According to PBEsol on HSE06 geometries, V_Hf in ferroelectric orthorhombic hafnium oxide (charge -1, spin 1/2, about C1 symmetry, nucleus: Hf with 7 O at 2.02 to 2.40 Å, 2.4 Å from the atom with the most spin) (remark: the state is in doubt; the electron may be partly the host's own; the isotropic part lacks core polarization) has an A_iso(¹⁷⁷Hf) of -5.02 MHz and a ¹⁷⁷Hf dipolar HFC A_dip (A∥ = A_iso + 2A_dip) of 1.40 MHz.